DFT results

formula; case; theory; remark; reaction energy (each species adsorbed separately) [eV]
the reaction Ru(cymene)(tmm)* + O* → Ru(CH2C(CH)CH2)(cymene)* + OH* on Ru(0001); cymene: p-cymene, tmm: trimethylenemethane; RPBE//rev-vdW-DF2; this method puts whole depositions too far uphill; -2.21
the reaction cyclo[C(CCH)CHCHCHCHCH]* → cyclo[C(CCH)CCHCHCHCH]* + H* on Mo(110) precovered with 10.7 O per nm²; 1.12 nm² cell; rev-vdW-DF2; "not checked against measurements; the layer rearranges into a higher form than its reference, and a lower one may exist; the layer rearranges into a lower form than its reference; the layer has a lower arrangement that the search missed"; 0.32